Relaxed structures from a DFT study of Cl on S's site in Ge4SeS3 (P-1)

They can include metastable forms and reference structures, such as a clean host or a free molecule. Learned potentials proposed many of the starting structures, and made any amorphous part.

A periodic cell (ClGe72S53Se18, charge +1), relaxed in r2SCAN+rVV10:
144
Lattice="6.8548 8.5378 -10.6638 6.9353 8.5062 10.6651 10.3842 -8.4173 -10.6642" pbc="T T T"
Ge 14.53 1.187 -17.416
Ge 16.746 1.635 -15.256
Ge 14.273 -0.902 -14.647
Ge 13.077 4.751 -14.616
Ge 18.841 4.776 -14.635
Se 14.4 -3.423 -14.386
S 16.664 -0.62 -14.386
Se 13.266 2.221 -14.39
S 15.456 5.112 -14.318
S 21.206 5.148 -14.316
S 13.762 -0.566 -12.265
S 10.34 2.234 -12.255
S 12.585 5.076 -12.255
S 18.329 5.116 -12.258
S 11.482 -3.425 -12.243
Cl 16.022 2.33 -12.246
Ge 11.367 -1.011 -11.968
Ge 10.201 4.659 -11.973
Ge 15.957 4.859 -11.961
Ge 13.561 1.804 -11.899
Ge 12.526 7.492 -11.907
Ge 18.316 7.547 -11.91
Ge 10.448 -7.298 -9.457
Ge 12.831 -4.514 -9.359
Ge 9.31 -1.683 -9.425
Ge 15.089 -1.635 -9.422
Ge 8.133 3.982 -9.422
Ge 13.911 4.01 -9.4
Ge 19.672 4.032 -9.422
Ge 16.228 6.834 -9.351
Ge 22.014 6.842 -9.367
Ge 11.643 1.146 -9.343
Ge 17.415 1.173 -9.332
Ge 10.464 6.796 -9.347
S 10.42 -4.91 -9.076
S 12.717 -2.091 -9.079
S 9.261 0.732 -9.069
S 15.024 0.784 -9.072
S 11.534 3.565 -9.07
S 17.296 3.594 -9.081
S 13.846 6.43 -9.062
S 19.627 6.45 -9.075
S 10.341 9.218 -9.051
S 16.132 9.25 -9.078
S 21.897 9.285 -9.094
S 8.073 6.405 -9.047
S 7.549 -4.952 -7.013
S 6.383 0.697 -7.008
S 12.163 0.715 -7
S 5.208 6.333 -7.006
S 10.984 6.377 -6.994
S 16.765 6.411 -7.009
Se 9.794 -2.072 -6.924
Se 15.563 -2.027 -6.934
Se 8.612 3.581 -6.93
Se 14.383 3.618 -6.922
Se 20.152 3.641 -6.936
Se 7.477 9.2 -6.903
Se 13.214 9.27 -6.93
Se 18.981 9.293 -6.922
Ge 9.912 -4.58 -6.731
Ge 6.516 -1.702 -6.71
Ge 12.313 -1.688 -6.711
Ge 8.75 1.058 -6.702
Ge 14.534 1.089 -6.701
Ge 5.34 3.924 -6.717
Ge 11.123 3.971 -6.703
Ge 16.895 4.004 -6.714
Ge 7.58 6.629 -6.679
Ge 13.358 6.742 -6.692
Ge 19.137 6.757 -6.705
Ge 10.021 9.645 -6.68
Ge 15.718 9.669 -6.71
Ge 8.47 -1.018 -3.966
Ge 14.232 -0.987 -3.951
Ge 5.06 1.863 -3.951
Ge 10.831 1.9 -3.965
Ge 16.605 1.924 -3.956
Ge 7.294 4.617 -3.951
Ge 13.061 4.659 -3.952
Ge 9.674 7.532 -3.961
Ge 15.432 7.573 -3.964
Ge 11.906 10.299 -3.953
Ge 17.686 10.325 -3.967
Ge 14.243 13.223 -3.954
Ge 18.831 4.687 -3.946
Se 5.199 -0.664 -3.732
Se 10.978 -0.627 -3.736
S 13.204 2.256 -3.666
S 18.978 2.282 -3.659
Se 9.803 5.01 -3.733
Se 15.571 5.045 -3.738
S 12.041 7.897 -3.663
S 17.808 7.922 -3.663
Se 8.681 10.668 -3.749
Se 14.416 10.699 -3.72
S 16.614 13.587 -3.662
S 7.432 2.213 -3.646
S 2.282 -0.652 -1.584
S 8.059 -0.641 -1.585
S 13.832 -0.577 -1.583
S 4.557 2.184 -1.581
S 10.342 2.202 -1.591
S 16.109 2.239 -1.585
S 6.88 5.033 -1.581
S 12.653 5.062 -1.582
S 9.187 7.835 -1.592
S 14.946 7.882 -1.591
S 11.471 10.714 -1.584
S 13.745 13.548 -1.584
Ge 2.173 1.771 -1.31
Ge 7.96 1.794 -1.292
Ge 13.716 1.846 -1.308
Ge 6.799 7.456 -1.323
Ge 12.554 7.484 -1.299
Ge 11.359 13.139 -1.297
Ge 13.694 15.961 -1.255
Ge 4.5 4.601 -1.232
Ge 10.279 4.621 -1.24
Ge 16.038 4.658 -1.25
Ge 9.109 10.242 -1.228
Ge 14.893 10.293 -1.233
Ge 5.864 1.132 1.247
Ge 11.648 1.161 1.239
Ge 10.473 6.801 1.242
Ge 8.198 3.945 1.298
Ge 13.963 3.984 1.286
Ge 12.803 9.624 1.294
S 5.81 3.547 1.595
S 11.582 3.573 1.594
S 8.096 6.37 1.576
S 13.871 6.401 1.586
S 10.412 9.22 1.58
S 12.693 12.046 1.579
S 2.958 3.497 3.669
S 8.72 3.531 3.659
Se 10.945 6.414 3.734
S 7.55 9.175 3.676
Ge 7.689 6.769 3.947
Ge 5.334 3.869 3.968
Ge 11.089 3.891 3.967
Ge 9.923 9.534 3.955
Ge 9.624 7.454 6.712
Se 6.361 7.811 6.929

A periodic cell (ClGe72S53Se18, charge -1), relaxed in r2SCAN+rVV10:
144
Lattice="6.8548 8.5378 -10.6638 6.9353 8.5062 10.6651 10.3842 -8.4173 -10.6642" pbc="T T T"
Se 17.81 0.824 -17.572
Ge 14.528 1.204 -17.348
Ge 13.036 4.749 -14.79
Ge 16.621 1.687 -14.668
Ge 18.808 4.737 -14.59
Ge 14.229 -0.934 -14.51
S 15.353 5.237 -14.368
Se 13.332 2.297 -14.334
S 21.192 5.127 -14.33
S 18.254 5 -12.263
S 12.524 5.092 -12.338
S 11.487 -3.477 -12.248
S 13.839 -0.678 -12.214
Cl 16.464 1.862 -12.224
S 10.331 2.252 -12.224
Ge 10.14 4.652 -11.974
Ge 15.615 5.021 -12.011
Ge 11.548 -1.011 -11.936
Ge 18.236 7.389 -11.915
Ge 13.971 2.936 -11.826
Ge 9.315 -1.664 -9.455
Ge 15.054 -1.604 -9.491
Ge 19.623 4.052 -9.463
Ge 10.453 -7.321 -9.406
Ge 12.805 -4.503 -9.378
Ge 11.673 1.178 -9.444
Ge 8.107 3.996 -9.433
Ge 16.213 6.832 -9.39
Ge 21.978 6.866 -9.371
Ge 17.416 1.163 -9.314
Ge 13.838 4.06 -9.279
Ge 10.446 6.803 -9.348
S 10.408 -4.906 -9.069
S 12.689 -2.084 -9.089
S 9.268 0.753 -9.111
S 15.023 0.805 -9.073
S 17.256 3.594 -9.087
S 8.051 6.411 -9.072
S 19.587 6.463 -9.077
S 10.337 9.226 -9.076
S 16.107 9.274 -9.08
S 21.875 9.288 -9.064
S 11.504 3.605 -9.04
S 13.81 6.471 -9.042
S 7.539 -4.929 -7.007
Se 15.55 -2.021 -6.965
S 6.398 0.709 -7.025
S 12.167 0.726 -7.04
Se 20.136 3.649 -6.959
S 5.18 6.355 -7.016
S 10.953 6.41 -6.98
S 16.75 6.402 -6.988
Se 9.782 -2.051 -6.949
Se 8.59 3.594 -6.946
Se 14.376 3.614 -6.868
Se 13.202 9.3 -6.927
Se 18.968 9.305 -6.914
Ge 9.916 -4.571 -6.708
Ge 6.525 -1.689 -6.731
Ge 12.292 -1.663 -6.716
Ge 8.774 1.062 -6.743
Ge 14.527 1.061 -6.71
Ge 5.318 3.956 -6.723
Ge 11.078 4.005 -6.668
Ge 16.906 4.009 -6.714
Ge 7.552 6.702 -6.699
Ge 13.33 6.782 -6.674
Ge 19.113 6.767 -6.689
Ge 9.945 9.642 -6.705
Ge 15.72 9.671 -6.713
Ge 8.395 -0.909 -4.008
Ge 5.006 1.87 -3.974
Ge 10.81 1.884 -3.951
Ge 16.564 1.902 -3.956
Ge 7.245 4.642 -3.972
Ge 11.915 10.308 -3.958
Ge 14.219 13.206 -3.973
Ge 14.186 -1.013 -3.948
Ge 18.819 4.648 -3.946
Ge 13.05 4.66 -3.936
Ge 9.65 7.544 -3.943
Ge 15.493 7.587 -3.947
Ge 17.773 10.339 -3.92
Se 5.156 -0.675 -3.752
Se 4.013 4.918 -3.779
Se 8.716 10.619 -3.777
Se 10.916 -0.643 -3.732
Se 16.697 -0.626 -3.739
S 7.38 2.242 -3.705
S 18.941 2.241 -3.676
Se 9.773 5.013 -3.747
Se 15.564 5.047 -3.723
S 6.292 7.73 -3.71
S 12.034 7.901 -3.669
Se 14.428 10.69 -3.739
S 16.584 13.578 -3.671
S 13.177 2.248 -3.648
S 17.861 7.936 -3.628
S 2.25 -0.667 -1.596
S 13.774 -0.62 -1.584
S 7.975 -0.519 -1.615
S 4.53 2.154 -1.603
S 10.29 2.22 -1.595
S 16.079 2.212 -1.586
S 6.86 4.978 -1.604
S 12.635 5.068 -1.577
S 9.177 7.835 -1.582
S 14.949 7.89 -1.589
S 11.518 10.714 -1.595
S 13.727 13.539 -1.6
Ge 5.63 -0.977 -1.267
Ge 2.146 1.757 -1.317
Ge 13.684 1.801 -1.293
Ge 7.877 1.89 -1.34
Ge 4.466 4.61 -1.289
Ge 10.253 4.631 -1.259
Ge 6.76 7.413 -1.319
Ge 12.554 7.496 -1.312
Ge 9.13 10.264 -1.263
Ge 11.335 13.127 -1.316
Ge 13.662 15.947 -1.254
Ge 16.059 4.639 -1.243
Ge 14.892 10.305 -1.246
Ge 5.858 1.143 1.247
Ge 11.626 1.153 1.249
Ge 10.466 6.804 1.239
Ge 8.199 3.946 1.3
Ge 13.961 3.98 1.292
Ge 12.798 9.633 1.284
S 5.807 3.548 1.593
S 11.573 3.57 1.589
S 8.095 6.368 1.589
S 13.864 6.402 1.571
S 10.413 9.219 1.59
S 12.673 12.054 1.573
S 2.938 3.504 3.649
S 8.714 3.537 3.665
Se 10.952 6.421 3.728
S 7.544 9.177 3.695
Ge 5.306 3.879 3.96
Ge 11.087 3.894 3.96
Ge 7.667 6.764 3.955
Ge 9.919 9.55 3.96
Ge 9.583 7.439 6.7

A periodic cell (ClGe72S53Se18, atomic moments summing to 0.6 μB), relaxed in r2SCAN+rVV10:
144
Lattice="6.8548 8.5378 -10.6638 6.9353 8.5062 10.6651 10.3842 -8.4173 -10.6642" pbc="T T T"
Ge 14.555 1.185 -17.374
Ge 16.664 1.656 -14.784
Ge 13.04 4.763 -14.796
Ge 18.807 4.754 -14.616
Ge 14.235 -0.923 -14.504
Se 13.331 2.297 -14.351
S 15.395 5.202 -14.423
S 21.168 5.139 -14.3
S 12.532 5.076 -12.352
Cl 16.411 1.946 -12.28
S 18.2 5.08 -12.265
S 11.505 -3.458 -12.24
S 13.824 -0.61 -12.209
S 10.345 2.255 -12.225
Ge 15.733 4.987 -12.09
Ge 10.152 4.658 -11.982
Ge 11.539 -0.987 -11.932
Ge 13.956 2.819 -11.886
Ge 12.509 7.527 -11.926
Ge 18.261 7.503 -11.921
Ge 15.065 -1.608 -9.493
Ge 10.472 -7.325 -9.403
Ge 12.819 -4.51 -9.371
Ge 9.331 -1.678 -9.45
Ge 11.682 1.157 -9.379
Ge 8.133 3.99 -9.418
Ge 19.651 4.044 -9.441
Ge 21.993 6.856 -9.371
Ge 17.427 1.157 -9.322
Ge 13.881 4.061 -9.264
Ge 10.458 6.798 -9.331
Ge 16.215 6.821 -9.348
S 10.422 -4.917 -9.071
S 12.701 -2.085 -9.089
S 9.293 0.743 -9.09
S 15.033 0.802 -9.077
S 17.285 3.581 -9.08
S 8.067 6.403 -9.06
S 19.603 6.458 -9.072
S 10.347 9.223 -9.063
S 16.132 9.237 -9.069
S 21.889 9.284 -9.076
S 11.534 3.598 -9.027
S 13.819 6.462 -9.008
S 7.561 -4.943 -7.005
Se 15.564 -2.019 -6.967
S 6.416 0.704 -7.025
S 12.19 0.718 -7.013
S 5.196 6.351 -7.015
S 10.962 6.41 -6.966
S 16.77 6.398 -7.002
Se 9.804 -2.062 -6.947
Se 8.611 3.588 -6.931
Se 7.442 9.231 -6.894
Se 13.214 9.298 -6.912
Se 18.991 9.295 -6.907
Se 14.399 3.611 -6.848
Ge 9.936 -4.579 -6.713
Ge 6.542 -1.696 -6.745
Ge 12.318 -1.685 -6.721
Ge 8.788 1.059 -6.725
Ge 14.56 1.058 -6.708
Ge 5.338 3.951 -6.724
Ge 11.103 4.003 -6.662
Ge 16.926 3.996 -6.711
Ge 7.566 6.69 -6.689
Ge 19.141 6.759 -6.688
Ge 9.962 9.645 -6.696
Ge 15.732 9.661 -6.699
Ge 13.333 6.781 -6.636
Ge 8.424 -0.922 -4.006
Ge 5.034 1.866 -3.962
Ge 10.825 1.909 -3.959
Ge 16.584 1.909 -3.952
Ge 7.274 4.615 -3.953
Ge 11.928 10.307 -3.952
Ge 14.224 13.207 -3.973
Ge 14.197 -1 -3.941
Ge 13.064 4.676 -3.922
Ge 18.833 4.658 -3.93
Ge 9.659 7.546 -3.945
Ge 15.479 7.591 -3.938
Ge 17.745 10.337 -3.913
Se 4.022 4.937 -3.755
Se 8.726 10.638 -3.761
Se 5.177 -0.672 -3.743
Se 10.939 -0.624 -3.745
Se 16.711 -0.622 -3.736
S 7.414 2.204 -3.67
S 18.96 2.248 -3.666
Se 9.789 5.014 -3.733
Se 15.578 5.056 -3.72
S 6.302 7.722 -3.707
S 12.039 7.905 -3.661
Se 14.443 10.691 -3.722
S 16.586 13.581 -3.674
S 13.19 2.263 -3.646
S 17.848 7.94 -3.626
S 2.263 -0.662 -1.587
S 8.025 -0.608 -1.6
S 13.79 -0.591 -1.58
S 4.549 2.158 -1.593
S 10.321 2.222 -1.59
S 16.099 2.225 -1.582
S 6.882 4.976 -1.588
S 12.652 5.074 -1.564
S 9.187 7.842 -1.58
S 14.954 7.895 -1.576
S 11.526 10.712 -1.584
S 13.738 13.543 -1.596
Ge 2.16 1.765 -1.312
Ge 7.933 1.84 -1.315
Ge 13.709 1.837 -1.293
Ge 4.484 4.597 -1.269
Ge 6.778 7.412 -1.315
Ge 12.56 7.501 -1.3
Ge 11.36 13.125 -1.285
Ge 13.675 15.955 -1.253
Ge 10.271 4.64 -1.244
Ge 16.078 4.653 -1.241
Ge 9.143 10.259 -1.243
Ge 14.899 10.305 -1.226
Ge 10.479 6.796 1.235
Ge 5.868 1.133 1.261
Ge 11.659 1.141 1.264
Ge 8.202 3.935 1.298
Ge 13.978 3.97 1.294
Ge 12.813 9.624 1.284
S 5.815 3.54 1.598
S 11.59 3.559 1.59
S 8.106 6.354 1.584
S 13.876 6.394 1.568
S 10.428 9.215 1.584
S 12.695 12.047 1.575
S 2.952 3.507 3.658
S 8.733 3.523 3.659
Se 10.967 6.415 3.723
S 7.568 9.168 3.685
Se 9.773 12.056 3.71
Ge 7.682 6.758 3.95
Ge 5.318 3.882 3.966
Ge 11.102 3.888 3.956
Ge 9.943 9.534 3.954
Ge 9.597 7.449 6.716

A periodic cell (ClGe32S23Se8, charge +1), relaxed in HSE06:
64
Lattice="2.3529 -11.3034 -0.0003 -11.5463 -0.0593 -0.0006 -3.515 2.8268 -10.6645" pbc="T T T"
Ge -1.153 -7.359 -9.467
Ge -6.887 -7.405 -9.408
Ge -8.046 -1.773 -9.39
Ge -2.295 -1.734 -9.399
Ge -10.297 -4.635 -9.338
Ge -4.556 -4.586 -9.335
Ge -11.48 1.01 -9.335
Ge -5.727 1.05 -9.349
S -3.492 -7.818 -9.101
S -12.708 -5.028 -9.085
S -6.939 -4.99 -9.053
S -10.416 -2.226 -9.054
S -4.659 -2.176 -9.051
S -8.104 0.649 -9.05
S -9.249 -7.872 -9.043
S -13.873 0.619 -9.035
S -9.779 -5.04 -6.999
S -4.017 -5 -7.007
S -10.946 0.604 -6.995
S -5.189 0.652 -7.013
Se -6.375 -7.788 -6.917
Se -0.563 -7.797 -6.9
Se -7.56 -2.132 -6.905
Se -1.771 -2.129 -6.91
Ge -3.884 -7.395 -6.752
Ge -9.566 -7.426 -6.681
Ge -7.41 -4.654 -6.687
Ge -1.653 -4.634 -6.735
Ge -10.797 -1.796 -6.691
Ge -5.054 -1.748 -6.693
Ge -2.818 0.949 -6.679
Ge -8.578 0.978 -6.686
Ge -1.631 -6.985 -4.549
Ge -9.87 -9.555 -3.956
Ge -4.103 -9.514 -3.968
Ge -7.644 -6.795 -3.982
Ge -11.104 -3.902 -3.95
Ge -3.082 -1.089 -3.964
Ge -5.332 -3.851 -3.939
Ge -8.863 -1.127 -3.945
S -1.703 -9.252 -3.707
S -7.502 -9.195 -3.661
Se -10.865 -6.427 -3.731
Se -5.144 -6.378 -3.712
S -2.953 -3.493 -3.651
Se -12.111 -0.773 -3.741
Se -6.348 -0.732 -3.722
S -8.743 -3.523 -3.629
S -4.621 -9.16 -1.594
S 1.215 -9.181 -1.573
S -8.038 -6.355 -1.602
Cl -2.387 -6.239 -1.575
S -5.808 -3.513 -1.583
S -0.066 -3.466 -1.583
S -9.242 -0.705 -1.583
S -3.46 -0.693 -1.579
Ge -7.008 -9.6 -1.316
Ge -1.179 -9.57 -1.317
Ge -8.188 -3.935 -1.29
Ge -2.448 -3.707 -1.308
Ge -11.612 -1.108 -1.258
Ge -10.395 -6.828 -1.22
Ge -4.832 -6.786 -1.238
Ge -5.848 -1.101 -1.236

A periodic cell (ClGe32S23Se8, net moment 1 μB), relaxed in HSE06:
64
Lattice="2.3529 -11.3034 -0.0003 -11.5463 -0.0593 -0.0006 -3.515 2.8268 -10.6645" pbc="T T T"
Ge -6.867 -7.419 -9.408
Ge -1.081 -7.408 -9.43
Ge -10.264 -4.621 -9.397
Ge -2.305 -1.757 -9.426
Ge -4.519 -4.649 -9.329
Ge -8.103 -1.701 -9.261
Ge -11.481 0.989 -9.339
Ge -5.743 1.027 -9.341
S -9.229 -7.887 -9.061
S -3.452 -7.866 -9.074
S -12.664 -5.053 -9.092
S -6.907 -5.013 -9.061
S -4.667 -2.23 -9.068
S -13.885 0.599 -9.061
S -10.438 -2.196 -9.011
S -8.133 0.678 -8.969
S -9.767 -5.05 -7.036
S -3.965 -5.04 -6.998
S -10.984 0.62 -6.973
S -5.165 0.608 -7.016
Se -6.346 -7.787 -6.893
Se -0.575 -7.789 -6.905
Se -7.544 -2.168 -6.867
Se -1.795 -2.143 -6.93
Ge -9.6 -7.435 -6.695
Ge -3.834 -7.44 -6.707
Ge -7.404 -4.71 -6.712
Ge -1.595 -4.664 -6.737
Ge -10.85 -1.776 -6.653
Ge -5.018 -1.784 -6.719
Ge -2.797 0.974 -6.702
Ge -8.618 0.999 -6.607
Ge -1.703 -6.954 -4.144
Ge -5.374 -3.907 -4.069
Ge -3.143 -1.031 -3.982
Ge -4.111 -9.58 -3.874
Ge -9.819 -9.549 -3.92
Ge -7.544 -6.832 -3.933
Ge -11.172 -3.942 -3.936
Ge -8.913 -1.167 -3.92
Se -10.811 -6.461 -3.777
Se -6.367 -0.845 -3.79
S -1.664 -9.311 -3.708
Se -5.042 -6.391 -3.675
S -3.025 -3.442 -3.716
Se -12.152 -0.784 -3.738
S -7.435 -9.228 -3.615
S -8.817 -3.562 -3.641
Cl -1.965 -6.623 -1.66
S -5.875 -3.572 -1.67
S 1.217 -9.183 -1.569
S -8.022 -6.377 -1.584
S -0.192 -3.521 -1.587
S -9.28 -0.789 -1.564
S -3.535 -0.688 -1.593
S -4.477 -9.436 -1.548
Ge -2.66 -3.606 -1.39
Ge -6.81 -9.656 -1.267
Ge -1.2 -9.544 -1.327
Ge -10.381 -6.829 -1.259
Ge -8.234 -3.986 -1.315
Ge -11.656 -1.172 -1.253
Ge -5.947 -0.924 -1.299
Ge -4.489 -5.73 -1.223

A periodic cell (ClGe32S23Se8, charge -1), relaxed in HSE06:
64
Lattice="2.3529 -11.3034 -0.0003 -11.5463 -0.0593 -0.0006 -3.515 2.8268 -10.6645" pbc="T T T"
Ge -6.855 -7.42 -9.426
Ge -1.08 -7.406 -9.441
Ge -10.264 -4.617 -9.441
Ge -2.298 -1.758 -9.449
Ge -5.712 1.01 -9.401
Ge -4.492 -4.65 -9.336
Ge -8.124 -1.723 -9.287
Ge -11.465 0.986 -9.342
S -9.212 -7.892 -9.068
S -3.45 -7.86 -9.08
S -12.672 -5.046 -9.092
S -6.889 -5.015 -9.064
S -4.653 -2.223 -9.072
S -13.863 0.599 -9.059
S -10.445 -2.202 -9.002
S -8.117 0.662 -9.003
S -9.745 -5.056 -7.055
S -3.965 -5.04 -7.003
S -10.956 0.611 -6.979
S -5.145 0.606 -7.023
Se -6.338 -7.799 -6.915
Se -0.579 -7.781 -6.922
Se -7.531 -2.17 -6.896
Se -1.795 -2.139 -6.93
Ge -9.611 -7.436 -6.701
Ge -3.825 -7.443 -6.723
Ge -7.392 -4.713 -6.718
Ge -1.593 -4.661 -6.735
Ge -4.999 -1.777 -6.722
Ge -2.792 0.987 -6.693
Ge -10.85 -1.788 -6.639
Ge -8.588 0.989 -6.645
Ge -5.402 -3.857 -4.082
Ge -1.752 -6.871 -4.003
Ge -9.83 -9.588 -3.887
Ge -4.106 -9.529 -3.875
Ge -7.596 -6.809 -3.929
Ge -11.091 -3.92 -3.857
Ge -8.858 -1.151 -3.941
Ge -3.109 -1.069 -3.947
Se -10.82 -6.466 -3.78
Se -6.328 -0.789 -3.805
S -1.681 -9.25 -3.695
Se -5.097 -6.345 -3.709
S -8.695 -3.554 -3.7
S -3.067 -3.476 -3.672
Se -12.12 -0.824 -3.702
S -7.454 -9.206 -3.611
S -5.859 -3.508 -1.65
S -4.481 -9.372 -1.557
S 1.2 -9.177 -1.557
Cl -1.932 -6.625 -1.597
S -8.054 -6.328 -1.584
S -9.212 -0.768 -1.589
S -3.537 -0.652 -1.591
S 0.093 -3.583 -1.54
Ge -6.805 -9.644 -1.279
Ge -1.216 -9.542 -1.321
Ge -10.408 -6.809 -1.266
Ge -8.325 -3.923 -1.348
Ge -3.14 -3.82 -1.327
Ge -5.934 -0.909 -1.307
Ge -4.704 -5.867 -1.221
Ge -11.573 -1.317 -1.228

A periodic cell (ClGe32S23Se8, charge +1), relaxed in DD-RSH-CAM:
64
Lattice="2.3529 -11.3034 -0.0003 -11.5463 -0.0593 -0.0006 -3.515 2.8268 -10.6645" pbc="T T T"
Ge -1.154 -7.36 -9.484
Ge -6.888 -7.404 -9.419
Ge -8.048 -1.772 -9.399
Ge -2.297 -1.735 -9.409
Ge -5.727 1.048 -9.356
Ge -10.296 -4.637 -9.344
Ge -4.554 -4.588 -9.34
Ge -11.479 1.008 -9.342
S -3.495 -7.818 -9.105
S -12.71 -5.026 -9.091
S -6.94 -4.988 -9.058
S -10.418 -2.227 -9.057
S -4.661 -2.177 -9.054
S -8.106 0.651 -9.055
S -9.251 -7.873 -9.047
S -13.874 0.619 -9.041
S -9.779 -5.041 -6.998
S -4.017 -5 -7.005
S -10.945 0.603 -6.995
S -5.189 0.652 -7.013
Se -6.378 -7.786 -6.918
Se -0.563 -7.795 -6.906
Se -7.563 -2.13 -6.905
Se -1.773 -2.128 -6.911
Ge -9.562 -7.428 -6.677
Ge -3.882 -7.397 -6.749
Ge -7.409 -4.656 -6.684
Ge -1.652 -4.635 -6.733
Ge -10.795 -1.797 -6.686
Ge -5.052 -1.749 -6.688
Ge -2.816 0.949 -6.677
Ge -8.577 0.977 -6.682
Ge -1.635 -6.982 -4.557
Ge -9.871 -9.553 -3.959
Ge -4.104 -9.511 -3.969
Ge -7.645 -6.793 -3.987
Ge -11.107 -3.901 -3.951
Ge -3.085 -1.088 -3.968
Ge -5.333 -3.85 -3.942
Ge -8.864 -1.126 -3.949
S -1.705 -9.251 -3.707
S -7.502 -9.194 -3.661
Se -10.865 -6.428 -3.726
Se -5.141 -6.379 -3.71
S -2.953 -3.494 -3.651
Se -12.109 -0.776 -3.741
Se -6.346 -0.733 -3.721
S -8.744 -3.523 -3.629
S -4.619 -9.16 -1.588
S 1.217 -9.182 -1.568
S -8.035 -6.354 -1.599
Cl -2.385 -6.238 -1.571
S -5.807 -3.515 -1.578
S -0.065 -3.469 -1.577
S -9.239 -0.705 -1.58
S -3.457 -0.693 -1.575
Ge -7.008 -9.598 -1.31
Ge -1.181 -9.568 -1.311
Ge -8.189 -3.933 -1.283
Ge -2.451 -3.708 -1.3
Ge -10.393 -6.827 -1.208
Ge -4.829 -6.784 -1.225
Ge -11.61 -1.109 -1.249
Ge -5.846 -1.101 -1.226

A periodic cell (ClGe32S23Se8, net moment 1 μB), relaxed in DD-RSH-CAM:
64
Lattice="2.3529 -11.3034 -0.0003 -11.5463 -0.0593 -0.0006 -3.515 2.8268 -10.6645" pbc="T T T"
Ge -6.87 -7.418 -9.418
Ge -1.082 -7.408 -9.442
Ge -10.259 -4.621 -9.406
Ge -2.307 -1.758 -9.437
Ge -4.518 -4.653 -9.335
Ge -8.108 -1.701 -9.262
Ge -11.479 0.987 -9.345
Ge -5.744 1.023 -9.347
S -9.233 -7.887 -9.063
S -3.455 -7.868 -9.079
S -12.664 -5.05 -9.099
S -6.909 -5.01 -9.067
S -4.671 -2.232 -9.071
S -13.887 0.6 -9.065
S -10.444 -2.195 -9.011
S -8.136 0.679 -8.969
S -9.766 -5.049 -7.037
S -3.963 -5.041 -6.997
S -10.985 0.62 -6.971
S -5.164 0.606 -7.016
Se -6.349 -7.784 -6.893
Se -0.579 -7.786 -6.905
Se -7.546 -2.166 -6.863
Se -1.799 -2.142 -6.93
Ge -9.598 -7.435 -6.69
Ge -3.832 -7.443 -6.704
Ge -7.402 -4.712 -6.709
Ge -1.591 -4.665 -6.736
Ge -5.015 -1.787 -6.715
Ge -2.795 0.972 -6.7
Ge -10.85 -1.777 -6.647
Ge -8.617 0.998 -6.601
Ge -1.704 -6.953 -4.155
Ge -5.372 -3.908 -4.072
Ge -3.146 -1.031 -3.986
Ge -4.11 -9.579 -3.877
Ge -9.82 -9.548 -3.921
Ge -7.545 -6.831 -3.939
Ge -11.175 -3.941 -3.939
Ge -8.916 -1.164 -3.924
Se -10.808 -6.461 -3.776
Se -6.364 -0.848 -3.79
S -1.664 -9.312 -3.707
Se -5.039 -6.397 -3.677
S -3.021 -3.442 -3.716
Se -12.15 -0.787 -3.737
S -7.435 -9.228 -3.615
S -8.819 -3.56 -3.641
Cl -1.963 -6.621 -1.663
S -5.87 -3.575 -1.665
S 1.217 -9.184 -1.563
S -8.021 -6.376 -1.582
S -0.19 -3.522 -1.58
S -9.278 -0.786 -1.561
S -3.532 -0.692 -1.587
S -4.474 -9.432 -1.544
Ge -2.655 -3.601 -1.385
Ge -6.81 -9.652 -1.261
Ge -1.202 -9.543 -1.32
Ge -8.234 -3.983 -1.308
Ge -5.947 -0.921 -1.289
Ge -10.382 -6.827 -1.249
Ge -4.489 -5.733 -1.213
Ge -0.108 -1.112 -1.243

A periodic cell (ClGe32S23Se8, charge -1), relaxed in DD-RSH-CAM:
64
Lattice="2.3529 -11.3034 -0.0003 -11.5463 -0.0593 -0.0006 -3.515 2.8268 -10.6645" pbc="T T T"
Ge -1.082 -7.404 -9.451
Ge -2.301 -1.759 -9.46
Ge -6.858 -7.419 -9.436
Ge -10.261 -4.621 -9.449
Ge -5.709 1.007 -9.404
Ge -4.489 -4.654 -9.342
Ge -8.129 -1.723 -9.291
Ge -11.465 0.984 -9.347
S -9.216 -7.892 -9.071
S -3.454 -7.861 -9.085
S -12.674 -5.043 -9.099
S -6.89 -5.013 -9.071
S -4.657 -2.224 -9.075
S -13.866 0.6 -9.064
S -10.45 -2.202 -9.001
S -8.119 0.663 -9.004
S -9.744 -5.056 -7.054
S -3.965 -5.041 -7.002
S -10.957 0.611 -6.976
S -5.142 0.605 -7.017
Se -6.341 -7.796 -6.916
Se -0.584 -7.777 -6.922
Se -7.534 -2.167 -6.894
Se -1.8 -2.136 -6.93
Ge -9.611 -7.436 -6.696
Ge -3.823 -7.445 -6.721
Ge -7.389 -4.715 -6.717
Ge -1.591 -4.662 -6.734
Ge -4.997 -1.779 -6.719
Ge -2.789 0.986 -6.69
Ge -10.852 -1.789 -6.632
Ge -8.587 0.989 -6.64
Ge -5.399 -3.858 -4.086
Ge -1.753 -6.869 -4.014
Ge -3.112 -1.065 -3.953
Ge -9.831 -9.587 -3.887
Ge -4.105 -9.528 -3.878
Ge -7.598 -6.807 -3.934
Ge -11.093 -3.921 -3.861
Ge -8.861 -1.149 -3.945
Se -10.817 -6.468 -3.78
Se -6.325 -0.792 -3.804
S -1.681 -9.25 -3.694
Se -5.093 -6.352 -3.711
S -8.696 -3.553 -3.7
S -3.061 -3.475 -3.676
Se -12.118 -0.827 -3.701
S -7.454 -9.205 -3.611
S -4.478 -9.368 -1.552
Cl -1.931 -6.622 -1.602
S -8.05 -6.326 -1.58
S -5.85 -3.516 -1.642
S -9.212 -0.766 -1.586
S -3.535 -0.655 -1.587
S 1.2 -9.178 -1.55
S 0.087 -3.587 -1.535
Ge -6.806 -9.64 -1.273
Ge -1.219 -9.541 -1.314
Ge -10.406 -6.808 -1.256
Ge -8.326 -3.919 -1.341
Ge -3.127 -3.809 -1.325
Ge -5.934 -0.907 -1.296
Ge -4.707 -5.879 -1.214
Ge -11.573 -1.317 -1.217
